Computed values

Sr₂SnS₃ in C2/c, (001) slab, film 7.9 angstroms in thickness
functional: optB88-vdW
electron affinity (EA): 1.9 eV

ordered Cd₀.₈Hg₀.₂S₀.₈Te₀.₂ in Imm2, (010) slab, film 8.5 angstroms in thickness
functional: DFT-HSE06
electron affinity (EA): 4.1 eV

Ba2CN2I2 in C2/m, (010) surface, 11.9 Å film
functional: vdW-DF2
electron affinity (EA): 2.5 eV

potassium tetrachloroaurate in P2₁/c, (001) slab, film 18.1 angstroms in thickness
functional: r²SCAN-L
electron affinity (EA): 5.0 eV

BaCaCdAs2 in Cmc21, (100) surface, 8.8 Å film
functional: DFT-r2SCAN
electron affinity (EA): 2.8 eV

aluminum antimonide in P4₂/mnm, (101) slab, film 11.3 angstroms in thickness
functional: DFT-PBEsol
electron affinity (EA): 4.1 eV
observed: AlSb (zincblende, F-43m): electron affinity = 3.65 eV

CsNa₂Bi in P3̄m1, (101̄1) slab, film 8.9 angstroms in thickness
functional: DFT-PBEsol
electron affinity (EA): 2.5 eV

ordered MgS₀.₅Te₀.₅ in I4̄2d, (110) slab, film 4.3 angstroms in thickness
functional: MS1
electron affinity (EA): 2.6 eV

β-RbCrCl₃ in C2/m, (100) slab, film 12.0 angstroms in thickness
functional: DFT-r2SCAN
remark: not the ground state
electron affinity (EA): 2.8 eV

NaHgPS₄ in I4̄, (100) slab, film 6.3 angstroms in thickness
functional: HISS
electron affinity (EA): 3.0 eV

BaNiSi in Cmce, (001) slab, film 3.8 angstroms in thickness
functional: DFT-HSE06
remark: doubtful: this k-mesh is coarse for a metal
electron affinity (EA): 3.6 eV

LaBS3 in P21/m, (100) surface, 15.1 Å film
functional: LAK
electron affinity (EA): 3.8 eV

K3Na2I5 in Immm, (010) surface, 10.3 Å film
functional: r²SCAN+D3(BJ)-ATM
electron affinity (EA): 1.3 eV

Li4OBr2 in I4/mmm, (100) surface, 7.8 Å film
functional: DFT-PBEsol
electron affinity (EA): 1.8 eV

LiMnF₄ in P2₁/c, (110) slab, film 8.5 angstroms in thickness
functional: HISS
electron affinity (EA): 4.7 eV

SrWO4 in P2/c, (010) surface, 17.3 Å film
functional: DFT (LDA)
electron affinity (EA): 3.9 eV